DFT results

Formula  Space group  Case  Method  Electronic density of states near the Fermi level (within about 0.4 eV) [states/eV per atom]
Ru2La2GeSi  P4mm  Al-for-Si substitution, 1 out of 4  r²SCAN+SOC  0.679
Pt3Ni4Ge4  P3m1  -  GGA-PBEsol  0.488